clean Ru(0001) surface, reaction HfCl4 → HfCl3* + Cl* at a full inhibitor layer of butanoic acid (bound by nPrCOOH → C4H7O2* + ½ H2; 6.3 per nm²), less one molecule per cell,, lateral cell area 1.57 nm², under 10 Pa of gas by transition-state theory on optB88-vdW//r2SCAN+rVV10 (remark: not checked against measurements; from a constrained structure, not a true saddle; includes a rearrangement of the surface; the inhibitors move aside, over an unknown barrier; the top may be a constrained point on the way into the layer; with estimated vibrations) => log₁₀ of the net reaction rate per surface site (s⁻¹) at 150 °C, side reactions ignored -6.5, log₁₀ of the net reaction rate per surface site (s⁻¹) at 250 °C, side reactions ignored -5.4, log₁₀ of the net reaction rate per surface site (s⁻¹) at 350 °C, side reactions ignored -4.6
non-crystalline SiO$_2$ with 4.1 surface OH groups per square nanometer, reaction O-[C3H9Si]* + Ru(EtCp)(dmpd) → O-Ru(EtCp)* + [C3H9Si]dmpd (Ru(EtCp)(dmpd) = (2,4-dimethylpentadienyl)(ethylcyclopentadienyl)ruthenium) at a full inhibitor layer of (dimethylamino)trimethylsilane (bound by SiMe3(NMe2) + H* → SiC3H9* + C2H7N; 2.8 per nm²), less one molecule per cell,, lateral cell area 1.45 nm², under 10 Pa of gas by transition-state theory on rev-vdW-DF2//r2SCAN+rVV10 (remark: not checked against measurements; a higher saddle may lie on the way; from a constrained structure, not a true saddle; one patch of a glass that a learned potential made; the separated products may be too high; the slab has a lower form; with estimated vibrations) => log₁₀ of the net reaction rate per surface site (s⁻¹) at 150 °C, side reactions ignored -32.0, log₁₀ of the net reaction rate per surface site (s⁻¹) at 250 °C, side reactions ignored -25.4, log₁₀ of the net reaction rate per surface site (s⁻¹) at 350 °C, side reactions ignored -20.9